YSc2SbO7 in Cmcm, Cl on O's site by r2SCAN, against HSE06's band edges => position of the defect's donor level below E_CBM 1.64 eV, acceptor energy level E_A measured from the top of the valence band 3.70 eV, depth of the deepest CTL from the closest band edge 1.64 eV
monoclinic AgZnF₄ in Pc by r²SCAN => maximum on-site magnetic moment 0.51 μ_B, μ_0M 0.00 T, FM stabilisation energy against the most favourable competing order -28 meV per magnetic atom
tetragonal KGaTiO₄ in I4̄ by HSE => calculated direct gap E_g^dir 6.09 eV, calculated band gap with SOC 6.09 eV
GdFe15InSi15O48 in P1 by r2SCAN+U => bulk modulus K 81 GPa
tetragonal Ta₄C₅ in I4/m by r²SCAN => mass density 12.02 g cm⁻³, energy above the lowest-energy combination of other phases 386 meV/atom, cohesive energy 7.99 eV/atom, total density of states (TDOS) at E_F 0.27 per eV per atom
cubic cobalt aluminide (CoAl) in P2₁3, (2 1 0)-oriented surface by r²SCAN => surface energy per unit area 2.1 J m⁻²
tetragonal niobium(V) oxide (Nb₂O₅) in P4₁2₁2 by the study of doping limits (r2SCAN, against HSE06's band edges) => p-type doping limit above the VBM 1.64 eV
Co2PdPt2 in Cmmm by r²SCAN => elastic shear modulus 89 GPa, modulus of elasticity 235 GPa
tetragonal CsLaIr₄Si₄ in P4/nmm, (0 0 1)-oriented surface by r²SCAN => surface energy per unit area 0.3 J m⁻²
monoclinic Bi₇Ni₃GaSiO₂₄ in P2/c by r2SCAN+U => mass density 8.14 g cm⁻³, energy above the lowest-energy combination of other phases 78 meV/atom, total density of states (TDOS) at E_F 0.03 per eV per atom
orthorhombic NaLaTa₂O₇ in Imma, (0 1 0)-oriented surface by r²SCAN => surface energy per unit area 1.2 J m⁻²
Ti2SnO6 in Fddd by HSE => calculated electronic band gap 4.3 eV